Computed values

crystal	case	method	remark	O 1s binding energy shift in the initial-state approximation, relative to the O mean in the pristine film [eV]	initial-state O 1s core-level binding energy shift relative to the same atom in the defect-free structure [eV]
amorphous InGaZnO4 of low density (5.24 g/cm³)	O atom (bonded to 3 In; 2.86 Å from the defect) at interstitial H (charge +1; as a hydroxyl; nearest metals Zn at 2.4 Å, Zn at 2.5 Å, In at 2.7 Å, Ga at 3.5 Å and In at 3.6 Å)	r2SCAN	not checked against measurements; a learned potential made the glass; without the cell's charged background, about 0.2 eV higher per unit of positive charge; with the core hole its sign may differ	-0.07	-0.01